Computed values

r²SCAN run on Ca2Co2SiC in Immm finished: modulus of rigidity = 46 GPa, elastic modulus = 120 GPa
r²SCAN run on Be2CuNi6 in Immm finished: modulus of rigidity = 69 GPa, elastic modulus = 187 GPa
r²SCAN run on scheelite O4SrW in I41/a finished: modulus of rigidity = 35.5 GPa, elastic modulus = 92 GPa
r²SCAN+rVV10 run on KO5TiV in Pmn21 finished: modulus of rigidity = 29.3 GPa, elastic modulus = 71 GPa
r²SCAN run on TiVB4 in Pmmm, no spin finished: modulus of rigidity = 260 GPa, elastic modulus = 595 GPa
r²SCAN run on PdSn2 in I41/acd finished: modulus of rigidity = 30 GPa, elastic modulus = 82 GPa
r²SCAN+rVV10 run on half-Heusler AlLiSi finished: modulus of rigidity = 62 GPa, elastic modulus = 142 GPa
r²SCAN run on LuSiZn in P63/mmc finished: modulus of rigidity = 65 GPa, elastic modulus = 159 GPa